First-principles data

SCAN+rVV10 gives a monoclinic Y4SnTe4(010) slab (C2/m) (6.4 Å thick layer) (remark: doubtful: it includes the strain energy of another functional's geometry) a γ_surf of 0.98 J/m². hybrid DFT (HSE06) predicts that a hexagonal Ba2SrAu6(10-10) slab (P6/mmm) (7.1 Å thick layer) (remark: doubtful: it includes the strain energy of another functional's geometry) has a γ_surf of 0.66 J/m². DFT (PBEsol) predicts that the (010) surface of Ba3Ga2Ge2 (Immm) (12.4 Å film) has a γ_surf of 0.84 J/m². hybrid DFT (HSE06) predicts that a trigonal YAlSi2(10-11) slab (P-3m1) (16.9 Å thick layer) (remark: doubtful: it includes the strain energy of another functional's geometry) has a γ_surf of 1.43 J/m². DFT (PBEsol) gives the (100) surface of GaAlN2 (Pca21) (10.9 Å film) a γ_surf of 2.05 J/m². HISS gives a hexagonal Zr3NbC2N2(11-20) slab (P-6m2) (4.8 Å thick layer) (remark: doubtful: it includes the strain energy of another functional's geometry) a γ_surf of 3.17 J/m². DFT (PBEsol) gives an orthorhombic Ba2PbF6(001) slab (Immm) (6.4 Å thick layer) a γ_surf of 0.48 J/m². DFT (PBEsol) gives an orthorhombic CoGa2Al6(001) slab (Immm) (18.7 Å thick layer) a γ_surf of 1.01 J/m².